Computed values

Compound	System	Theory	Remark	Result
Zn-doped InSb (F-43m, 9.0×10²⁰ cm⁻³, 6.25% of In sites substituted)	ordered neutral dopants, lattice constants fixed at pristine r2SCAN+rVV10 values	r2SCAN	the same calculation in HSE06 missed its lab check	relative change in the optical effective mass due to spin-orbit coupling for the undoped host at the same hole density in the rigid-band approximation 28 %
CdTe (F-43m) with I on 1.56% of the Te sites (2.3×10²⁰ cm⁻³)	periodic array of neutral dopants, at the undoped r2SCAN+rVV10 lattice	r2SCAN	the same calculation in HSE06 missed its lab check	relative change in optical effective mass due to spin-orbit coupling for the undoped host with rigid bands at the same electron density 1 %
GaSb:Ge (F-43m, [Ge] = 1.1×10²¹ cm⁻³, 6.25% of the Sb sublattice)	ordered neutral dopants, lattice constants fixed at pristine r2SCAN+rVV10 values	r2SCAN	the same calculation in HSE06 missed its lab check	relative change in the optical effective mass due to spin-orbit coupling for the undoped host at the same hole density in the rigid-band approximation 29 %